DFT results

- hexagonal WMo3O8 (P-6m2): DFT (PBE) (remark: doubtful: it includes the strain energy of another functional's geometry) ΔEf -1.9 eV/atom
- tetragonal Pd2GeSi (P4mm): DFT (PBE) (remark: doubtful: it includes the strain energy of another functional's geometry) ΔEf -0.4 eV/atom
- eta-W3Mn3C: DFT (PBE) ΔEf -0.1 eV/atom
- rhombohedral PbCdSSe (R3m): DFT-LDA (remark: doubtful: it includes the strain energy of another functional's geometry) ΔEf -0.5 eV/atom
- LaAgHf2O6 (P4/mmm): DFT (PBEsol) (remark: doubtful: it includes the strain energy of another functional's geometry) ΔEf -2.9 eV/atom
- hexagonal VSiC2 (P63mc): r2SCAN meta-GGA ΔEf 0.0 eV/atom
- NaYF2I2 (R3m): SevenNet-l3i5+D3(BJ) (machine-learned potential) ΔEf -2.5 eV/atom
- cubic ThLa (Pm-3m): SevenNet-0 (machine-learned potential) ΔEf 0.1 eV/atom
- orthorhombic GaLuO3 (Imm2): DFT (PBE) (remark: doubtful) ΔEf -2.5 eV/atom
- monoclinic IrPt2TiSi4 (Pm): MACE-MPA-0 (machine-learned potential) ΔEf -0.7 eV/atom
- monoclinic SrV2F8 (C2/m): PBE+U ΔEf -3.4 eV/atom
- orthorhombic HfTiC2 (Pmmn): DFT (PBE) ΔEf -1.0 eV/atom
- monoclinic AuAg9InSb (Pm): DFT (PBEsol) ΔEf 0.0 eV/atom
- In4PAs2Sb (P3m1), P3m1 order with 10% unlike pairs: PET-MAD-S 1.6+D3(BJ) (machine-learned potential) ΔEf -0.3 eV/atom
- Sb4S3Se3 (P2/m): DFT-LDA ΔEf -0.2 eV/atom
- tetragonal LaBiAl2O6 (I-42m): AM05 (remark: doubtful: it includes the strain energy of another functional's geometry) ΔEf -2.6 eV/atom
- orthorhombic HfWV2O8 (Pmmm): DFT (PBEsol) ΔEf -2.5 eV/atom
- monoclinic MnFe2Ni3 (C2/m): MACE-MPA-0 (machine-learned potential) ΔEf 0.0 eV/atom
- trigonal TaWCN (P3m1): WC (remark: doubtful: it includes the strain energy of another functional's geometry) ΔEf -0.6 eV/atom
- hexagonal Ir5B4 (P63/mmc): PET-OMat-S (machine-learned potential) ΔEf -0.2 eV/atom
- trigonal InAlPAs (P3m1): DFT-LDA ΔEf -0.3 eV/atom
- tetragonal Zr5SiN8 (I-4): PET-MAD-S 1.6 (machine-learned potential) ΔEf -1.6 eV/atom
- orthorhombic In4GaSb5 (Imm2): DFT (PBE) (remark: doubtful: it includes the strain energy of another functional's geometry) ΔEf -0.1 eV/atom
- tetragonal InAuO (P4/mmm): DFT-LDA ΔEf -0.1 eV/atom
- orthorhombic Ba2SrZr3O9 (Cmmm): r2SCAN meta-GGA ΔEf -3.6 eV/atom
- monoclinic Ni9Cd3O16 (C2): PBE+U ΔEf -1.1 eV/atom
- rhombohedral PbSiGe2 (R3m): DFT (PBE) ΔEf 0.2 eV/atom
- PtPd5Si3 (Amm2): DFT (PBE) ΔEf -0.7 eV/atom
- trigonal Mg4GeHfO8 (P3m1): DFT (PBEsol) ΔEf -2.6 eV/atom
- monoclinic SnZrSe3Te (P21/m): DFT (PBE) (remark: doubtful: it includes the strain energy of another functional's geometry) ΔEf -0.7 eV/atom
- orthorhombic HFeO2 (Pmn21): TPSS (remark: doubtful: it includes the strain energy of another functional's geometry) ΔEf -1.1 eV/atom [observed: HFeO2 (goethite, Pnma): formation enthalpy -561.66 kJ/mol (298.15 K)]
- NaNbNCl (P-6m2): MACE-MPA-0 (machine-learned potential) ΔEf -0.7 eV/atom